Crystal & Symmetry & Method & Density of states within about 0.2 eV of the Fermi level [states/eV per atom] \\
\hline
Sc$_{6}$RhP$_{2}$ & P-62m & r²SCAN+D3(BJ)-ATM & 1.263 \\